First-principles data

[r2SCAN on HSE06 geometries] C-type yttrium oxide, V_Y–V_O center, charge -2, spin 1/2, on the Y site with 6 O at a mean 2.28 Å, about C1 symmetry, nucleus: Y with 5 O at 2.11 to 2.34 Å, 3.7 Å from the atom with the most spin (remark: hardly checked against measurements for such a metal; the orbital term is left out, and may be large; the isotropic part lacks core polarization): ⁸⁹Y isotropic hyperfine coupling constant = -32.4 MHz, A_dip(⁸⁹Y) (A∥ = A_iso + 2A_dip) = -4.27 MHz